DFT results

Within transition-state theory on rev-vdW-DF2//r2SCAN+rVV10, MoCl5 adsorbed on a full inhibitor layer of pivalic acid (bound by tBuCOOH + OH* → C5H9O2* + H2O; 3.6 per nm²), less one molecule per cell, on non-crystalline Al<sub>2</sub>O<sub>3</sub> with 7.2 surface OH groups per square nanometer (1.11 nm² surface unit cell, gas-phase pressure of 10 Pa) (remark: not checked against measurements; one patch of a glass that a learned potential made; the slab has a lower form; with estimated vibrations) is found to have a log10 of the equilibrium fractional coverage by the intact molecule at 400 °C, ignoring reactions of -8.2.

Within transition-state theory on r2SCAN+rVV10, bis(cyclopentadienyl)ruthenium adsorbed on a full inhibitor layer of butanethiol (bound by BuSH → C4H9S* + ½ H2; 5.7 per nm²), less one molecule per cell, on clean Ru(0001) (1.57 nm² surface unit cell, gas-phase pressure of 10 Pa) (remark: not checked against measurements; with estimated vibrations) is found to have a log10 of the equilibrium fractional coverage by the intact molecule at 250 °C, ignoring reactions of -7.7.

Within transition-state theory on optB88-vdW//r2SCAN+rVV10, MoCl5 adsorbed on a full inhibitor layer of trimethoxy(propyl)silane (bound by Si(nPr)(OMe)3 + H* → SiC5H13O2* + CH4O; 2.8 per nm²), less one molecule per cell, on non-crystalline SiO<sub>2</sub> with 4.1 surface OH groups per square nanometer (1.45 nm² surface unit cell, gas-phase pressure of 10 Pa) (remark: not checked against measurements; one patch of a glass that a learned potential made; the slab has a lower form; with estimated vibrations) is found to have a log10 of the equilibrium fractional coverage by the intact molecule at 400 °C, ignoring reactions of -4.2.

Within transition-state theory on ωB97M-V//r2SCAN+rVV10, HfCl4 adsorbed on a full inhibitor layer of trichloro(propyl)silane (bound by Si(nPr)Cl3 + H* → SiC3H7Cl2* + HCl; 2.6 per nm²), less one molecule per cell, on amorphous Si3N4 with 4.3 NH2 and 4.3 NH per nm² (1.16 nm² cell, gas at 10 Pa) (remark: not checked against measurements; one patch of a glass that a learned potential made; the slab has a lower form; with estimated vibrations) is found to have a log10 of the equilibrium fractional coverage by the intact molecule at 250 °C, ignoring reactions of -8.7.

Within transition-state theory on optB88-vdW//r2SCAN+rVV10, H2 adsorbed on a full inhibitor layer of 3-hexyne (bound by hexyne + H* → C6H11*; 3.0 per nm²) on hydroxylated monoclinic ZrO<sub>2</sub>(-111) facet bearing 4.5 bridging OH groups per square nanometer (1.33 nm² surface unit cell, gas-phase pressure of 10 Pa) (remark: r2SCAN+rVV10 missed its lab check on layers' densities and losses) is found to have a log10 of the equilibrium fractional coverage by the intact molecule at 250 °C, ignoring reactions of -9.7.

(tert-butyl)phosphine adsorbed on silicon (100) surface, 2×1 dimer reconstruction, with one hydrogen atom on each dimer atom (1.18 nm² surface unit cell, gas-phase pressure of 10 Pa) was studied in transition-state theory on rev-vdW-DF2//r2SCAN+rVV10 (remark: not checked against measurements), where its log10 of the equilibrium fractional coverage by the intact molecule at 250 °C, ignoring reactions equals -9.7.

Within transition-state theory on HSE06-D3(BJ)//r2SCAN+rVV10, (dimethylamino)trimethylsilane adsorbed on GaN(0001) with 0.75 ML OH + 0.25 ML H<sub>2</sub>O on the surface Ga atoms (1.05 nm² surface unit cell, gas-phase pressure of 10 Pa) (remark: not checked against measurements; the polar slab has an unscreened field; the slab has a lower form) is found to have a log10 of the equilibrium fractional coverage by the intact molecule at 250 °C, ignoring reactions of -8.1.

Within transition-state theory on optB88-vdW//r2SCAN+rVV10, HfCl4 adsorbed on a full inhibitor layer of acetylacetone (enol) (bound by Hacac → C5H7O2* + ½ H2; 3.3 per nm²) on clean Mo(110) (1.54 nm² surface unit cell, gas-phase pressure of 10 Pa) (remark: not checked against measurements; with estimated vibrations) is found to have a log10 of the equilibrium fractional coverage by the intact molecule at 250 °C, ignoring reactions of -7.7.

Within transition-state theory on rev-vdW-DF2//r2SCAN+rVV10, H2O adsorbed on a full inhibitor layer of trimethoxy(propyl)silane (bound by Si(nPr)(OMe)3 + H* → SiC5H13O2* + CH4O; 2.0 per nm²) on amorphous TiO2 with 4.1 OH per nm² (1.46 nm² cell, gas at 10 Pa) (remark: r2SCAN+rVV10 missed its lab check on layers' densities and losses; one patch of a glass that a learned potential made; the reference surface relaxed to a lower form) is found to have a log10 of the equilibrium fractional coverage by the intact molecule at 250 °C, ignoring reactions of -5.3.

Tricarbonyl(trimethylenemethane)ruthenium adsorbed on a full inhibitor layer of CF3COOH (bound by CF3COOH → C2O2F3* + ½ H2; 5.6 per nm²) on bare TiN(100) surface (1.78 nm² surface unit cell, gas-phase pressure of 10 Pa) was studied in transition-state theory on rev-vdW-DF2//r2SCAN+rVV10 (remark: not checked against measurements; its electronic state is in doubt; with estimated vibrations), where its log10 of the equilibrium fractional coverage by the intact molecule at 250 °C, ignoring reactions equals -12.5.

Tetrakis(dimethylamido)hafnium adsorbed on a full inhibitor layer of CF3COOH (bound by CF3COOH → C2OF3* + O* + ½ H2; 3.4 per nm²) on clean W(110) (1.48 nm² surface unit cell, gas-phase pressure of 10 Pa) was studied in transition-state theory on optB88-vdW//r2SCAN+rVV10 (remark: not checked against measurements; the adsorbed precursor is ionized, so this holds only at about one per cell; with estimated vibrations), where its log10 of the equilibrium fractional coverage by the intact molecule at 250 °C, ignoring reactions equals -1.8.

Within transition-state theory on r2SCAN+rVV10, (1,3-cyclohexadiene)(p-cymene)ruthenium adsorbed on bare C54-TiSi<sub>2</sub>(001) slab (1.57 nm² surface unit cell, gas-phase pressure of 10 Pa) (remark: not checked against measurements; the adsorbed molecule has a nearly broken bond; the slab has a lower form) is found to have a log10 of the equilibrium fractional coverage by the intact molecule at 250 °C, ignoring reactions of 0.0.